Computed values

Compound, Space group, Functional, Result
Na2Y2B2TeO10, P2_1/c, r²SCAN, electron effective mass at 3° from c* 0.61 m0; me* along b 0.71 m0; effective electron mass at 3° to the a direction 0.99 m0
BaNi(PO4)2, C2/m, r2SCAN+U, me* along b 1.2 m0; electron effective mass at 6° from [10−1] 3.0 m0; electron effective mass at 7° from [101] 22 m0
YbI2, P-3m1, r2SCAN+rVV10, in-plane (ab) electron effective mass 0.40 m0; me* along c 2.2 m0
NpAmO5, C2/c, r²SCAN, me* along c 1.4 m0; me* along b 2.3 m0
K3NaO(NO2)2, Immm, r²SCAN, me* along a 4.7 m0; me* along b 5.0 m0; me* along c 23 m0
K2PbGeCl6, R3, r2SCAN+rVV10, in-plane (ab) electron effective mass 1.2 m0; me* along c 0.95 m0
Ba2Cu2ZrS5, C2/m, r²SCAN, me* along b 0.33 m0; electron effective mass at 14° from [10−1] 0.73 m0; electron effective mass at 11° from [101] 3.6 m0
Cs3PrSm2Se6, C2/m, r2SCAN+rVV10, me* along b 0.44 m0; me* along a 0.44 m0; electron effective mass perpendicular to the ab plane 0.60 m0
Li4GaCr3O8, P2/m, r2SCAN+U, me* along b 2.7 m0; me* along a 3.8 m0; electron effective mass perpendicular to the ab plane 29 m0
CrSAt, Pmmn, r2SCAN+rVV10, me* along b 0.28 m0; me* along a 4.7 m0; me* along c 27 m0
CuC12N4H8Br2, P-1, r2SCAN+rVV10, electron effective mass at 15° from [1−1−1] 8.8 m0; electron effective mass at 21° from [111] 30 m0
Na2LiAlF6, P2_1/c, r²SCAN, effective electron mass at 7° to the a direction 0.59 m0; electron mass transverse to that direction 0.60 m0
Cs3Tm2BiTe6, C2/m, r2SCAN+rVV10, electron effective mass at 9° from c* 0.51 m0; me* along b 0.64 m0; effective electron mass at 9° to the a direction 0.74 m0
N3S3F3, R-3, r2SCAN+rVV10, in-plane (ab) electron effective mass 9.1 m0; me* along c 1.5 m0
Fr2BeTe2, Ibam, r2SCAN+rVV10, me* along a 0.21 m0; me* along b 0.22 m0; me* along c 0.27 m0
RbLa2NbO6, C2/m, r²SCAN, me* along b 1.4 m0; effective electron mass at 8° to the a* axis 4.5 m0; electron effective mass in a direction tilted 8 degrees from the c axis 15 m0
Cs4K3NaF8, R-3m, r²SCAN, in-plane (ab) electron effective mass 0.47 m0; me* along c 0.75 m0
CsLiHgF4, P21/m, r²SCAN, effective electron mass at 3° to the a direction 0.62 m0; me* along b 0.63 m0; electron effective mass at 3° from c* 0.92 m0
C12H8CaN2O6, P2_1/c, r2SCAN+rVV10, electron effective mass at 15° from [101] 1.4 m0; me* along b 2.5 m0; electron effective mass at 7° from [10−1] 11 m0
Rb3Pb2NiF9, P-3m1, r2SCAN+U, in-plane (ab) electron effective mass 1.7 m0; me* along c 1.6 m0
alpha-Li4Zn(PO4)2, -, r²SCAN, me* along b 0.62 m0; electron effective mass in a direction tilted 3 degrees from the c axis 0.63 m0; effective electron mass at 3° to the a* axis 0.68 m0
Ag2ZnPdF6, P2_1/c, r²SCAN, me* along b 1.9 m0; effective electron mass at 4° to the a direction 18 m0
LuBiTe3, R3m, r2SCAN+rVV10, in-plane (ab) electron effective mass 0.59 m0; me* along c 0.94 m0
Ac2NI2Cl, Ibam, r2SCAN+rVV10, me* along a 0.40 m0; me* along c 0.44 m0; me* along b 0.84 m0
Ba3Sc2(PO4)4, P2_1/c, r²SCAN, electron effective mass at 4° from [101] 12 m0; me* along b 15 m0; electron effective mass at 6° from [10−1] 36 m0
NaLi2AcAs2, P-3m1, r²SCAN, in-plane (ab) electron effective mass 0.40 m0; me* along c 1.4 m0
C20H24N2, P-1, r2SCAN+rVV10, electron effective mass at 9° from [01−1] 14 m0; effective electron mass at 14° to the a direction 47 m0
AgMgGe2O6, C2/c, r²SCAN, me* along b 8.4 m0; electron effective mass at 14° from c* 12 m0; effective electron mass at 14° to the a direction 23 m0
ordered CaAs0.5P0.5, P3m1, r2SCAN+rVV10, in-plane (ab) electron effective mass 2.0 m0; me* along c 0.066 m0
Ca3SnI8, R-3m, r2SCAN+rVV10, in-plane (ab) electron effective mass 0.29 m0
Na2ErSbS4, P2/m, r²SCAN, me* along b 0.22 m0; effective electron mass at 2° to the a direction 0.47 m0; electron effective mass at 2° from c* 2.2 m0
Rb3Ba2RhO6, C2/m, r²SCAN, electron effective mass at 5° from [101] 2.2 m0; me* along b 3.9 m0; electron effective mass at 2° from [10−1] 9.4 m0